{"compound": "SnInPt (010)", "space_group": "Pmmn, orthorhombic", "system": "6.8 Å film", "method": "PBEsol", "E_vac − EF [eV]": 4.5}
{"compound": "WSSe", "system": "Sb substituting for S in a sheet, 1 in 12", "method": "revPBE", "remark": "doubtful", "E_vac − EF [eV]": 4.8}
{"compound": "Co2Ru (100)", "space_group": "C2/m, monoclinic", "system": "9.0 Å film", "method": "r2SCAN", "remark": "doubtful", "E_vac − EF [eV]": 4.4}
{"compound": "ZrSnSe4", "space_group": "P2/m", "system": "sheet, 2 layers", "method": "PBE+D3(BJ)", "E_vac − EF [eV]": 5.8}
{"compound": "VScB2 (100)", "space_group": "Pmn2_1, orthorhombic", "system": "6.1 Å film", "method": "PBEsol", "E_vac − EF [eV]": 3.7}
{"compound": "MgAl", "space_group": "R-3m", "system": "(10-10) surface, 8.8 Å film", "method": "r2SCAN", "E_vac − EF [eV]": 3.8}
{"compound": "TaMoSe4", "space_group": "Cm", "system": "sheet, 3 layers", "method": "rVV10", "E_vac − EF [eV]": 5.6}
{"compound": "Co", "space_group": "Fm-3m", "system": "(001) surface, 3.5 Å film", "method": "PBEsol", "E_vac − EF [eV]": 4.8, "experimental value": "Co (fcc, Fm-3m): work function = 5 eV"}
{"compound": "HfPtSe2Te2", "system": "neutral Te-on-Se antisite (next to 1 Hf and 2 Pt) in a sheet, 36-atom cell", "method": "PBEsol", "remark": "doubtful", "E_vac − EF [eV]": 4.3}
{"compound": "TaRuNiAl", "space_group": "P4mm", "system": "(110) surface, 6.4 Å film", "method": "PBE", "E_vac − EF [eV]": 4.5}
{"compound": "niobium phosphide (NbP)", "space_group": "I4_1md, tetragonal", "system": "(110) surface plane, 3.5 Å film", "method": "MS2", "E_vac − EF [eV]": 4.2}
{"compound": "Zr3TaSe8", "space_group": "P2/m", "system": "sheet, 2 layers", "method": "optB86b-vdW", "E_vac − EF [eV]": 5.2}
{"compound": "WTaSi4 (010)", "space_group": "Cmmm, orthorhombic", "system": "12.0 Å film", "method": "PBEsol", "E_vac − EF [eV]": 4.3}
{"compound": "CsCl-type CuY (110)", "system": "9.8 Å film", "method": "r2SCAN", "E_vac − EF [eV]": 3.2}
{"compound": "Na4IrO4", "space_group": "I4/m", "system": "(001) surface, 7.0 Å film", "method": "PBEsol", "E_vac − EF [eV]": 3.3}
{"compound": "Al2CuAg2 (001)", "space_group": "C2/m, monoclinic", "system": "4.6 Å film", "method": "PBE", "E_vac − EF [eV]": 4.2}